DFT results

Calculations on FrPtF6 [R-3m] with PBEsol yield a density of states within about 0.4 eV of the Fermi level of 0.970 states/eV per atom.